Compound & Symmetry & Case & Method & Remark & Result \\
\hline
a-InGaZnO$_{4}$ surface at a coverage of 6.9 OH/nm² & - & band of the bend of OH bonded to two Zn (mixed with the twist of SiH2 bonded to two O; the higher in wavenumber of 2 such; one mode per cell) at the reacting site after the step O-H* + O-SiH2(NEt2)* → (O)2SiH2* + HNEt2 (earlier: SiH2(NEt2)2 binds at O-H and loses NEt2 as HNEt2), cell area 1.2 nm² & r²SCAN+rVV10 & such values missed their lab check in r2SCAN+rVV10; one small patch, and a learned potential made the glass; the product may have lower forms & harm. freq. 762 1/cm \\
second reaction intermediate for hydrolysing the Si–N bond of SiF$_{3}$–NHSi(NH$_{2}$)$_{3}$ (a cluster representing silicon nitride) under acid conditions with H$_{3}$O⁺ in water & - & 3 further explicit waters, etchant at 1 mol/L, associative path; at this point: adduct & ωB97M-V/SMD//B3LYP-D4 & - & WBI of the Si–N bond to the leaving group 0.69; partial charge on the central Si from IAO population analysis 1.97 e; partial charge on the leaving nitrogen from intrinsic atomic orbital analysis -1.19 e; WBI(Si–O, new bond) 0.68 \\
bare θ-TaN(0001), ending in Ta & - & surface Ta atom (bonded to 3 N, and to O of the adsorbate; level with the adsorbate-free surface's top heavy atom; one of 6 alike) beside reacted RuO4 (split into Ru (on Ta) and 4 × O (on Ta)), θ = 1.12 nm⁻² & r²SCAN+rVV10 & the surface is metastable, as it has a lower form; other products may be lower & min. Ta-N bond distance 2.21 Å; longest Ta-N bond distance 2.26 Å; interatomic distance of the Ta-O bond (substrate to adsorbate) 2.03 Å \\
Mo(NH3)P adsorbed on Mo/N-terminated β-Mo2N(001) & - & - & RPBE//rev-vdW-DF2 & the same calculation in rev-vdW-DF2 missed its lab check & ΔE$_{form}$ (ref. Mo(s), NH$_{3}$(g), PH$_{3}$(g), H$_{2}$(g)) -1.07 eV \\
gas-phase dissociative ionization e⁻ + InMe2(iPr-amd) → InMe(iPr-amd)⁺ + CH3 + 2 e⁻ & - & iPr-amd: N,N'-diisopropylacetamidinato & B2GP-PLYP-D3(BJ)//ωB97X-D3(BJ) & not checked against measurements & thermochemical reaction threshold ΔE(0 K) 7.98 eV \\
gaseous CoCp(PMe3) & - & name: (cyclopentadienyl)(trimethylphosphine)cobalt & binary-encounter-Bethe (BEB) theory on Hartree-Fock orbitals with an ωB97M-V threshold & not checked against measurements & peak total electron-impact ionisation cross-section 26.3 Å²; energy of the electron-impact ionisation cross-section maximum 78 eV \\
lithium- and silicon-codoped wurtzite GaN, with 2.08% and 4.17% of cation sites occupied, respectively & - & stress-free, single Ga$_{45}$Si$_{2}$LiN$_{48}$ special quasirandom structure, collective polarization reversal through the hexagonal-BN-like intermediate & HSE06 on r²SCAN+rVV10 geometries & - & calculated energy band gap (at the transition state) 2.71 eV \\
zircon-type HfSiO$_{4}$ & - & substitutional La impurity at the Hf site next to a missing O atom (LaHf–VO), charge +2, spin 1/2, about C1 symmetry, nucleus: O with 1 Si at 1.64 Å and 2 Hf at 2.11 to 2.26 Å, 2.68 Å from the atom with the most spin & DD-PBE0 on HSE06 geometries & the defect's images may have set the spin's place & isotropic part of the ¹⁷O hyperfine tensor -5.63 MHz; electron–nuclear dipolar coupling constant T for ¹⁷O (A∥ = A$_{iso}$ + 2T) -2.35 MHz; oxygen-17 quadrupole coupling constant (QCC) 3.34 MHz; integrated spin magnetization in the atom's Voronoi volume 0.011 electrons \\
corundum (Al$_{2}$O$_{3}$) & - & substitutional Hf impurity at the Al site next to an interstitial H atom (Hf$_{\mathrm{Al}}$–H$_{\mathrm{i}}$), charge +1, spin 1/2, about C1 symmetry, nucleus: Hf with 1 H at 1.92 Å and 6 O at 1.99 to 2.11 Å, part of the defect, 1.92 Å from the atom with the most spin & HSE & this charge is never the stable one; the isotropic part lacks core polarization & ¹⁷⁷Hf principal hyperfine coupling constant (smallest in magnitude) 36.8 MHz; principal component of A(¹⁷⁷Hf) with the second-largest magnitude 37.8 MHz; ¹⁷⁷Hf principal hyperfine coupling constant (largest in magnitude) 84.1 MHz \\
otherwise uncovered (110) surface of AlSb & - & reaction H2(g) + CH3* → H* + CH4(g) (exchange with a surface group; the molecule's H atom bonds to the surface group's C atom, and the rest of the molecule stays on the surface) at a surface Al atom, H on an adjacent Sb, 1.61 nm² surface cell & HSE06-D3(BJ)//r²SCAN+rVV10 & not checked against measurements & reactant adsorption energy (negative if bound) -0.14 eV; E$_{rxn}$ (separated products vs. separated reactants) 0.12 eV; ΔE$_{rxn}$ from the separated reactants to the separated products, at the most favourable site found -0.18 eV; reaction energy from separated reactants to adsorbed products, before desorption -0.15 eV; desorption energy of the gaseous product 0.27 eV \\
electron-impact dissociative ionization of gaseous GeCl$_{3}$(hfac) to neutral GeCl$_{3}$ and a rearranged hfac⁺ cation, with 2 electrons leaving & - & hfac: hexafluoroacetylacetonato & B2GP-PLYP-D3(BJ)//ωB97X-D3(BJ) & not checked against measurements & thermochemical reaction threshold ΔE(0 K) 13.15 eV \\
m-ZrO$_{2}$ & - & substitutional La impurity at the Zr site next to an interstitial H atom (La$_{\mathrm{Zr}}$–H$_{\mathrm{i}}$), charge -2, atom: O with 2 Zr at 1.99 to 2.12 Å, 1 La at 2.29 Å and 1 O at 2.44 Å, 2.3 Å from the defect & PBEsol ΔSCF on r²SCAN geometries & such values missed their lab check & O 1s core-level shift relative to the same site in the perfect crystal -0.79 eV; O 1s BE shift referenced to the mean over O sites in the pristine host -1.01 eV \\
indium gallium oxide (amorphous, 1 In per 5 Ga) & - & metal with a share of the trapped electrons at an O vacancy holding one H (charge -1; with two electrons trapped on metals) & HSE06 ΔSCF on r²SCAN geometries & not checked against measurements; a learned potential made the glass; some sites may ionize in a larger cell; some sites aren't minima in HSE06; some sites include a lasting rearrangement of the glass; most sites are probably less stable than at charge +1 & dispersion (1 s.d.) of gallium 2p core-level shifts among the 42 such sites occupied by gallium 0.32 eV \\
pristine (110) facet of Cu & - & ordered monolayer of the thiol C4H10S (R-SH → RS* + ½ H2, R = butyl), 3.72 molecules/nm², 1 per cell & BEEF-vdW on rev-vdW-DF2 geometries & not checked against measurements & bare-substrate work function 4.66 eV \\
NbAl3 & I4/mmm & P migration by the interstitial mechanism & r²SCAN+rVV10 on rescaled r²SCAN geometries & not checked against measurements & activation energy for migration in the (001) plane neglecting zero-point energy 0.71 eV; migration energy E$_{m}$ within the (001) plane including r2SCAN ZPE 0.68 eV \\
Br/Pd(111) with 1.3 Br atoms nm⁻² adsorbed on the originally clean surface & - & reaction 1/2 Br2(g) → Br(surface), 0.79 nm² surface cell & RPBE//r²SCAN+rVV10 & r2SCAN+rVV10 missed its lab check; its electronic state is in doubt; r2SCAN+rVV10's magnetism here may be an artefact & ΔE$_{r}$ averaged over coverage from 0 to this value -1.30 eV \\
intermetallic PtAl$_{2}$ & Fm$\bar{3}$m & CaF2 prototype, tensile axis ∥ [100], constant hydrostatic P = 8 GPa, other σ$_{ij}$ relaxed, σ = ε = 0 under pressure alone & r²SCAN & not checked against measurements; approximate; only a few wavevectors were tested & critical true stress σ$_{c}$ (elastic instability occurs first) 6.74 GPa; engineering strain at which the crystal first becomes unstable in tension 7.6 % \\
gallium zinc oxide (amorphous, 1 Ga per 2 Zn) & - & Ga atom (neighbours O at 1.84, 1.87, 1.88 and 1.88 Å; nearest metal Zn at 2.87 Å; 2.49 Å from the defect) at interstitial H (charge +1; as a hydroxyl; nearest metals Zn at 2.3 Å, Zn at 2.4 Å, Ga at 2.5 Å, Zn at 2.8 Å and Zn at 3.0 Å) & LAK on r²SCAN geometries & such values missed their lab check; a learned potential made the glass; the sign means little, as η is near 1 & gallium-71 quadrupolar coupling C_Q -13.0 MHz; asymmetry parameter η of the electric field gradient tensor 1 \\
($\bar{1}$11)-oriented monoclinic HfO$_{2}$ after surface hydroxylation (2.3 × 10¹⁴ terminal and 2.3 × 10¹⁴ bridging OH groups/cm²) & - & Hf atom (in C16H41HfN4; bonded to 4 N, and to O of the surface) of reacted Hf(NEt2)4 (turned into C16H41HfN4 (with H from the slab, on O)), θ = 0.57 nm⁻² & r²SCAN on r²SCAN+rVV10 geometries & other products may be lower & ground-state Bader charge of Hf 2.42 e; q$_{Bader}$(Hf) with the core hole (hole charge included) 2.43 e; change in adsorbate Bader electron population from the ground state to the core-hole state (overestimates electron transfer) 0.24 \\
nickel silicide NiSi$_{2}$ & Fm$\bar{3}$m & interstitial O atom (O$_{\mathrm{i}}$), O incorporated from H$_{2}$O with loss of H$_{2}$, at its preferred site coordinated to 2 Si and 1 Ni & r²SCAN+rVV10 on rescaled r²SCAN geometries & not checked against measurements & E$_{sol}$ (no ZPE) 1.42 eV; solution energy including r2SCAN zero-point energy 1.21 eV \\
an adatom of Pd on free-standing monolayer 1T-PtS2 & - & - & HSE & a charge is only barely stable; such values missed their lab check & E(0/1-) - E$_{VBM}$ 2.64 eV; E$_{CBM}$ - E(0/1-) 0.05 eV; charge-state transition energy E(0/-1) on the absolute vacuum scale -4.37 eV \\
indium zinc oxide (amorphous, 1 In per 5 Zn) & - & Zn atom (neighbours O at 1.86, 1.87 and 1.92 Å; nearest metal Zn at 2.75 Å; 2.21 Å from the defect) at an O vacancy (charge +2; the missing O was bonded to 4 Zn; nearest metals Zn at 2.2 Å, Zn at 2.2 Å, Zn at 2.3 Å, Zn at 2.6 Å and In at 2.9 Å) & LAK ΔSCF on r²SCAN geometries & not checked against measurements; a learned potential made the glass; without the cell's charged background, about 0.2 eV higher per unit of positive charge & ΔE$_{B}$(Zn 2p) with respect to the pristine-film Zn average 0.66 eV \\
Be-doped polar orthorhombic Hf$_{0.5}$Zr$_{0.5}$O$_{2}$ (Pca2₁) with Be on 3.12% of cation sites and charge-compensating vacancies on 1.56% of O sites & - & (001) film biaxially strained by 0%, one Zr$_{16}$Hf$_{15}$BeO$_{63}$ SQS, P reversal in 32 f.u., lowest path found, path unconstrained & GGA-PBEsol & not checked against measurements & energy barrier to polarisation reversal, ΔE$_{b}$ 27.1 meV per formula unit \\
TiN(100) (clean surface) & - & C atom (in C4H12NSi; bonded to N and 3 C) of the adsorbed product of the step SiH2(NHtBu)2 → SiH2(NHtBu)* + NHtBu*, θ = 0.86 nm⁻² & r²SCAN+rVV10 & the program warned about the relaxation's electronic state; the product may have lower forms & C–N bond length 1.49 Å; smallest bond length d(C–C) 1.52 Å; d$_{max}$(C–C) 1.53 Å; height above the topmost non-hydrogen atom of the adsorbate-free surface 3.4 Å \\